DFT results

MnP-type rhodium monoarsenide, (1 0 0) surface plane, 8.4 Å thick film by r²SCAN -> N(E) within ~0.2 eV of E_F 0.606 states/eV per atom
V2CAs2 (R-3m), sheet, 1 layer by r²SCAN+rVV10 -> N(E) within ~0.2 eV of E_F 0.634 states/eV per atom
triclinic FeN4 (iron tetranitride) (P-1, No. 2), (1 1 0) surface plane, 3.6 Å thick film by GGA-PBEsol -> N(E) within ~0.2 eV of E_F 0.193 states/eV per atom, spin polarisation near the Fermi level -99.47 %, largest local magnetic moment (spin contribution) 2.029 Bohr magnetons
orthorhombic Mn2Pt6Ni (Fmmm, No. 69) by HSE (remark: not the ground state) -> N(E) within ~0.2 eV of E_F 0.346 states/eV per atom, spin polarisation near the Fermi level -4.25 %, largest local magnetic moment (spin contribution) 4.170 Bohr magnetons
orthorhombic Au2SnBi (Pmmn, No. 59), (1 0 0) surface plane, 8.8 Å thick film by HISS+SOC (remark: doubtful) -> N(E) within ~0.2 eV of E_F 0.413 states/eV per atom
rhombohedral Au6AgSn8 (R-3, No. 148), (10-11) surface plane, 13.1 Å thick film by HSE (remark: doubtful) -> N(E) within ~0.2 eV of E_F 0.314 states/eV per atom
tetragonal MnPd8 (I4/mmm, No. 139), (1 1 0) surface plane, 11.6 Å thick film by GGA-PBEsol -> N(E) within ~0.2 eV of E_F 1.438 states/eV per atom, spin polarisation near the Fermi level 13.48 %, largest local magnetic moment (spin contribution) 3.855 Bohr magnetons
monoclinic Co2Cu5 (C2/m, No. 12), (1 0 0) surface plane, 8.2 Å thick film by DFT-LDA -> N(E) within ~0.2 eV of E_F 0.771 states/eV per atom, spin polarisation near the Fermi level -57.74 %, largest local magnetic moment (spin contribution) 1.550 Bohr magnetons
tetragonal rutile vanadium(IV) oxide, (1 1 0) surface plane, 6.4 Å thick film by r²SCAN -> N(E) within ~0.2 eV of E_F 0.159 states/eV per atom, spin polarisation near the Fermi level 100 %, largest local magnetic moment (spin contribution) 0.905 Bohr magnetons
WIr5Al4 (P4/mmm), (101) surface, 11.4 Å film by HSE -> N(E) within ~0.2 eV of E_F 0.267 states/eV per atom
MoCo2Pt (I-4m2), (100) surface, 7.3 Å film by GGA-PBEsol -> N(E) within ~0.2 eV of E_F 1.268 states/eV per atom, spin polarisation near the Fermi level -29.12 %, largest local magnetic moment (spin contribution) 1.179 Bohr magnetons
tetragonal La2Sb (P4/nmm, No. 129), (0 0 1) surface plane, 9.0 Å thick film by GGA-PBEsol -> N(E) within ~0.2 eV of E_F 1.621 states/eV per atom